Computed values

compound, symmetry, system, method, remark, result, experiment
CoCdSb2S2, Pm, -, PET-OMat-S (machine-learned potential), -, shear modulus (Hill average) 30.64 GPa; Young's modulus (Hill average) 80.65 GPa; Poisson's ratio (Hill average) 0.316; longitudinal speed of sound in a polycrystal 4.268 km/s; transverse speed of sound in a polycrystal 2.214 km/s; elastic Debye temperature 266.6 K, -
Ge₇Si₃, "R3m, No. 160", (101̄0) plane strained biaxially by -1.6%, PBE, -, lattice constant a 4.020 Å; lattice constant c 48.28 Å; density 4.423 g/cm³; mean distance to the nearest neighbour 2.410 Å; shortest distance from Si to its first shell of neighbours 2.340 Å; longest distance from Si to its first shell of neighbours 2.443 Å, -
alpha-gallium fluoride, -, -, HSE06, -, calculated band gap 7.1 eV, band gap = 9.8 eV
WCuO₃, "Pm3̄m, No. 221", in the LiWO₃ lattice, PBEsol, -, density of states within about 0.2 eV of the Fermi level 0.231 states/eV per atom, -
silica, "P4₁2₁2, No. 92", at 4 GPa, r2SCAN, -, density 2.759 g/cm³; mean distance to the nearest neighbour 1.610 Å; shortest distance from Si to another atom 1.610 Å, "SiO2 (cristobalite, P41212) at ambient pressure: density = 2.26 g/cm³ (X-ray density, phase in fly ash sintered at 1200 C, X-ray diffraction)"
WAsBr, -, "sheet, +2% biaxial strain in its plane", rev-vdW-DF2, without LO-TO splitting, highest zone-center phonon frequency 264 cm⁻¹, -
magnesium metasilicate, "C2/m, No. 12", -, PBE, -, calculated band gap 4.5 eV, "MgSiO3 (enstatite, Pbca): band gap = 8.8 eV (300 K, normal-incidence specular reflectance)"
arsenic telluride, -, "2D form, uniaxial strain of -1.5% parallel to the shortest primitive vector", PBE, -, electron affinity 3.8 eV, -
Ge₄SSe₇, "C2, No. 5", -, LDA, -, mean electron effective mass 0.43 electron masses, -
Hf₂SrBaO₆, "P4/mmm, No. 123", -, SevenNet-0 (machine-learned potential), -, volume 15 Å³ per atom, -
Al₈C₃N₄, "R3̄m, No. 166", -, r2SCAN+D4, -, density of states within about 0.4 eV of the Fermi level 0.089 states/eV per atom, -
Cr2GaC MAX phase, P63/mmc, "+3% uniaxial strain along [1-100], other dimensions held", PBEsol, -, calculated band gap 0.0 eV, "unstrained Cr2GaC (Cr2AlC type, P63/mmc): band gap = 0 eV (a metal, no gap)"